DFT results

Ca$_{3}$AgAu$_{2}$PSb$_{2}$ [Pm]
functional: AM05
remark: doubtful: it includes the strain energy of another functional's geometry
energy of mixing ΔE$_{mix}$ (reference states: Ca$_{3}$Ag$_{3}$PSb$_{2}$ and Ca$_{3}$Au$_{3}$PSb$_{2}$, both in space group P$\bar{6}$): 0.091 meV/atom